First-principles data

formula  system  theory  remark  thermochemical threshold at 0 K [eV]
the gas-phase dissociative ionization e⁻ + RhH(chd) → RhH⁺ + chd + 2 e⁻  chd: 1,3-cyclohexadiene  CCSD(T)//ωB97X-D3(BJ)  not checked against measurements; a large triples correction  10.73
gas-phase dissociative ionization e⁻ + MoCl(NCMe)2 → Mo(NCMe)2⁺ (rearranged) + Cl + 2 e⁻  NCMe: acetonitrile  ωB97M-V//ωB97X-D3(BJ)  not checked against measurements  9.73